{"compound": "CHfSiZr", "system": "thin (110)-oriented layer, approximately 12 Å thick, indexed in the unit cell of the ordered structure", "method": "DFT-PBEsol", "density of states within about 0.2 eV of the Fermi level [states/eV per atom]": 0.231}
{"compound": "CaSi2Zn2", "space_group": "I4/mmm", "system": "(100) face, 8.3 Å slab", "method": "DFT (r2SCAN)", "remark": "doubtful", "density of states within about 0.2 eV of the Fermi level [states/eV per atom]": 0.287}
{"compound": "CoNi2Pt", "space_group": "I4/mmm", "system": "(100) face, 9.0 Å slab", "method": "hybrid DFT (HSE06)", "density of states within about 0.2 eV of the Fermi level [states/eV per atom]": 0.278, "spin polarisation near the Fermi level [%]": -15.82, "largest spin moment on one atom [μB]": 2.350}
{"compound": "BiLu2O2", "system": "thin (101)-oriented layer, thickness ≈ 7 Å, indices referred to the ordered cell, La substituted for the outermost Lu", "method": "hybrid DFT (HSE06)", "density of states within about 0.2 eV of the Fermi level [states/eV per atom]": 0.202}
{"compound": "HfInPtRh", "space_group": "I-4m2", "system": "(100) face, 8.4 Å slab", "method": "hybrid DFT (HSE06)", "density of states within about 0.2 eV of the Fermi level [states/eV per atom]": 0.467}
{"compound": "Ba2SrCa", "space_group": "F-43m", "method": "DFT (r2SCAN)", "density of states within about 0.2 eV of the Fermi level [states/eV per atom]": 1.369}
{"compound": "OSc6Sn2", "system": "thin (0001)-oriented layer, approximately 10 Å thick, indexed in the unit cell of the ordered structure", "method": "hybrid DFT (HSE06)", "density of states within about 0.2 eV of the Fermi level [states/eV per atom]": 0.744}
{"compound": "AlRh2Sc3", "space_group": "P4/mmm", "system": "(101) face, 12.3 Å slab", "method": "hybrid DFT (HSE06)", "remark": "doubtful", "density of states within about 0.2 eV of the Fermi level [states/eV per atom]": 0.451}
{"compound": "NbPt5V4", "space_group": "P4/mmm", "method": "DFT-PBEsol", "density of states within about 0.2 eV of the Fermi level [states/eV per atom]": 0.681, "shear modulus (Hill average) [GPa]": 148.9, "Young's modulus (Hill average) [GPa]": 376.5, "elastic constant C11 [GPa]": 552.3, "elastic constant C12 [GPa]": 80.88, "elastic constant C13 [GPa]": 168.5}
{"compound": "Ag6Au5Cu", "space_group": "Immm", "system": "(001) face, 12.0 Å slab", "method": "DFT-PBEsol", "density of states within about 0.2 eV of the Fermi level [states/eV per atom]": 0.301}
{"compound": "V2Pt3", "space_group": "I4/mmm", "system": "(110) surface, 3.8 Å film", "method": "DFT-PBEsol", "remark": "doubtful", "density of states within about 0.2 eV of the Fermi level [states/eV per atom]": 1.346}
{"compound": "AsPdRu", "space_group": "F-43m", "system": "(110) face, 8.1 Å slab", "method": "DFT (LDA)", "density of states within about 0.2 eV of the Fermi level [states/eV per atom]": 0.643}
{"compound": "AsC2Cr4Ge", "space_group": "P-6m2", "method": "DFT-PBEsol", "remark": "doubtful", "density of states within about 0.2 eV of the Fermi level [states/eV per atom]": 0.859}
{"compound": "Co2La6Pd", "space_group": "P-31m", "system": "(11-20) face, 7.0 Å slab", "method": "HSE12s", "density of states within about 0.2 eV of the Fermi level [states/eV per atom]": 0.884}
{"compound": "RuV3", "space_group": "Cmcm", "system": "(001) face, 10.4 Å slab", "method": "vdW-DF3-opt1", "density of states within about 0.2 eV of the Fermi level [states/eV per atom]": 0.991}
{"compound": "Pd3Zn2Al2", "space_group": "R-3m", "system": "(0001) surface, 13.6 Å film", "method": "DFT (LDA)", "density of states within about 0.2 eV of the Fermi level [states/eV per atom]": 0.345}
{"compound": "CHfNbSn", "space_group": "P63mc", "system": "(10-10) face, 8.4 Å slab", "method": "hybrid DFT (HSE06)", "density of states within about 0.2 eV of the Fermi level [states/eV per atom]": 0.499}
{"compound": "AlHf2Si2", "space_group": "Immm", "system": "(100) face, 5.7 Å slab", "method": "hybrid DFT (HSE06)", "density of states within about 0.2 eV of the Fermi level [states/eV per atom]": 0.584}
{"compound": "PtZn3", "space_group": "Pmmn", "system": "(100) surface, 8.7 Å film", "method": "hybrid DFT (HSE06)", "density of states within about 0.2 eV of the Fermi level [states/eV per atom]": 0.276}
{"compound": "C2CeCo", "space_group": "Cc", "system": "(010) face, 13.0 Å slab", "method": "r2SCAN+rVV10", "density of states within about 0.2 eV of the Fermi level [states/eV per atom]": 1.230}
{"compound": "CaY4Pt5", "system": "(101) film, about 10 Å thick ({510} on the underlying cubic axes), with Au for the outermost Pt", "method": "DFT-PBEsol", "density of states within about 0.2 eV of the Fermi level [states/eV per atom]": 0.580}
{"compound": "Fe5Pt2PdNi2", "space_group": "Pmmm", "system": "(110) surface, 4.3 Å film", "method": "HSE12s", "remark": "doubtful: the cells may be in different spin or electronic states, so their differences needn't come from the stated change", "density of states within about 0.2 eV of the Fermi level [states/eV per atom]": 0.301, "spin polarisation near the Fermi level [%]": -25.02, "largest spin moment on one atom [μB]": 3.592}
{"compound": "ScW", "space_group": "P4/nmm", "system": "(001) face, 7.5 Å slab", "method": "hybrid DFT (HSE06)", "density of states within about 0.2 eV of the Fermi level [states/eV per atom]": 0.620}
{"compound": "ZrMnRh2", "space_group": "Fm-3m", "system": "(110) surface, 4.4 Å film", "method": "hybrid DFT (HSE06)", "density of states within about 0.2 eV of the Fermi level [states/eV per atom]": 0.354, "spin polarisation near the Fermi level [%]": -2.75, "largest spin moment on one atom [μB]": 4.393}